Calculated properties

[r2SCAN meta-GGA] ordered Hf0.5Ti0.5O2 (Pmmm), +2% (001) biaxial strain, out-of-plane dimension fixed (remark: doubtful): E_strained − E_unstrained = 16.86 meV/atom
[DFT (PBEsol)] HgSiBi2 (P3m1), at 6 GPa (remark: doubtful): cell parameter along the c axis = 7.560 Å
[DFT (PBE)] ZrMoS4, nanosheet: WF = 6.2 eV
[DFT (PBEsol)] NaMgHBr2 (P2/m): ⟨d⟩ from the Br site to its 2 NNs = 2.735 Å
[B3LYP] YSc3AlN5 (I4mm): theoretical VBM–CBM gap = 1.6 eV
[r2SCAN meta-GGA] MgPbF6 (P4/mmm), P = 6 GPa: D(E) averaged from about 0.2 eV below to about 0.2 eV above E_F = 0.262 states/eV per atom
[DFT (PBE)] ordered Ga0.75Al0.25N (P3m1), +2% uniaxial deformation along [0001]: lowest ω_opt(Γ) (< 0 if imaginary) = 107.2 cm⁻¹, average electronic part of the relative permittivity = 5.630, direction-averaged n(0) = 2.373
[DFT (PBEsol)] LiZnAlF6 (P312): CBM effective mass = 0.57 m_0
[DFT (PBEsol)] Ru3Rh (Pmm2) (remark: doubtful): average Fermi velocity = 4.720 10⁵ m/s
[DFT (PBEsol)] α-zirconium: lowest ω_opt(Γ) (< 0 if imaginary) = 62.81 cm⁻¹
[DFT-LDA] ordered CdSe0.5Te0.5 (R3m): C33 = 81.69 GPa, C44 = 12.38 GPa, isotropic Poisson ratio (VRH) = 0.375, longitudinal sound speed in the polycrystalline material = 3.489 km/s, transverse acoustic velocity v_T in polycrystalline form = 1.561 km/s, Θ_D (elastic) = 168.2 K
[DFT (PBEsol)] ordered Ga0.5Al0.5Sb (R3m): theoretical VBM–CBM gap = 0.3 eV
[DFT (PBE)] Rb4VS4 (P-43m), (110) in-plane biaxial strain of +1%: D(E) averaged from about 0.2 eV below to about 0.2 eV above E_F = 0.583 states/eV per atom, spin polarization P close to the Fermi level = 100 %, max. atomic spin moment m_s = 0.958 Bohr magnetons, E_strained − E_unstrained = 0.407 meV/atom, average in-plane stress (σ_xx + σ_yy)/2 (tensile > 0) = 0.221 GPa
[DFT (PBEsol)] TiTaAl6 (Cmmm), (001) in-plane biaxial strain of -1%: theoretical VBM–CBM gap = 0.0 eV
[MACE-MPA-0 (machine-learned potential)] TiTaNbC3 (P3m1): atomic volume = 11 Å³/atom
[HSEsol] GaS (gallium monosulfide), nanosheet: theoretical minimum vertical band gap = 3.770 eV